Compound  Space group  System  Method  Calculated VBM–CBM gap [eV]
MgCdZn2Se2S2  Cm  -  TASK  3.08
Ba2SrWO6  C2/m  -  evGW@r2SCAN  5.12
C2H6N10S2  P-1  -  HSE06+D3(BJ)  3.44
La2Ir3CuGa4  P-4m2  +2% biaxial strain in the (110) plane  rev-vdW-DF2  0.00